DFT results

At the DFT-HSE06 level, the (010) surface of monoclinic ZnSnAsSb (space group Cc) (4.3 Å slab) shows an electron affinity of 4.1 eV.
At the DFT-r2SCAN level, the (010) surface of double perovskite MgLa2ZrO6 (5.8 Å slab) shows an electron affinity of 1.7 eV.
At the DFT-HSE06 level, the (010) surface of monoclinic Fr2Na3Br5 (space group C2/m) (9.3 Å slab) shows an electron affinity of 1.9 eV.
According to DFT (LDA), the (11-20) surface of RbLi2SbBr6 (space group R-3) (10.3 Å film) has an electron affinity of 4.1 eV.
According to DFT-r2SCAN, the (110) surface of Ti2Ni2AlBi (space group I-42d) (10.3 Å film) has an electron affinity of 4.0 eV.
According to HISS+SOC, the (010) surface of monoclinic SrCuInSe3 (space group P21/m) (10.1 Å slab) has an electron affinity of 3.7 eV.
According to r2SCAN+rVV10, a sheet of NaAlP2Se6 (space group C2) (3 layers) has an electron affinity of 3.9 eV.
According to DFT-r2SCAN, the (100) surface of tetragonal ordered CdSe0.6Te0.4 (space group I-4m2) (6.6 Å slab) has an electron affinity of 3.9 eV.
At the rVV10+SOC level, the (11-20) surface of trigonal BaBePH (space group P3m1) (13.9 Å slab) shows an electron affinity of 2.4 eV.
At the HISS level, the (100) surface of tetragonal CdSn4Se5 (space group I4/m) (9.3 Å slab) shows an electron affinity of 3.6 eV.
At the r2SCAN+D3(BJ) level, a two-dimensional crystal of monoclinic Sb4S2SeTe3 (space group Cm) (layer count 1) (remark: doubtful) shows an electron affinity of 4.9 eV.
According to DFT-PBEsol, tellurium substituting for bromine (TeBr) in a sheet of NbS2Br2 (substitution level 1/12) has an electron affinity of 5.1 eV.
At the DFT-HSE06 level, the (11-20) surface of rhombohedral ordered Ba0.5Sr0.5Te (space group R-3m) (9.6 Å slab) shows an electron affinity of 2.2 eV.
According to DFT (LDA), yttrium substituting for scandium (YSc) in a sheet of ScI3 (substitution level 1/8) has an electron affinity of 4.3 eV.
According to WC, the (110) surface of tetragonal NiBiO4 (space group I41md) (4.7 Å slab) has an electron affinity of 6.3 eV.
At the MS-PBEl level, a sheet of In3Ga3S2Te4 (space group Cm) (2 layers) shows an electron affinity of 3.9 eV.
According to r2SCAN+D3(BJ)-ATM, antimony substituting for phosphorus (Sb_P) in a sheet of AgP2VS6 (substitution level 1/4) (remark: not the ground state; doubtful) has an electron affinity of 5.6 eV.
According to rVV10, a two-dimensional crystal of monoclinic ordered PdSe0.5S1.5 (space group Pc) (2-layer) has an electron affinity of 4.9 eV.
According to DFT-r2SCAN, the (10-10) surface of Pb2Sn4S3Se3 (space group P-3m1) (10.8 Å film) has an electron affinity of 4.2 eV.
At the DFT-HSE06 level, a (11-20)-cut slab of ZnAlPS (thickness: approx. 13 Å, indexing: ordered cell) shows an electron affinity of 3.8 eV.
According to HSEsol, the (110) surface of Cd3HgS4 (space group Pmn21) (10.8 Å film) has an electron affinity of 4.3 eV.
At the sX-LDA level, a two-dimensional crystal of triclinic Bi3Sb3S4Te5 (space group P1) (layer count 1) (remark: doubtful) shows an electron affinity of 4.6 eV.
According to DFT-r2SCAN, the (110) surface of monoclinic Rb3BAs2 (space group C2/c) (19.5 Å slab) has an electron affinity of 1.2 eV.
At the DFT-HSE06 level, the (11-20) surface of hexagonal Sc2CS (space group P63/mmc) (5.1 Å slab) shows an electron affinity of 3.1 eV.